{"compound": "cubic barium zirconium oxide", "space_group": "Pm-3m", "system": "-0.5% uniaxial strain along [111]", "method": "rigid-ion Morse (force field)", "total energy per atom referenced to zero strain [meV per atom]": 0.249, "uniaxial tensile stress (negative in compression) [GPa]": -1.080}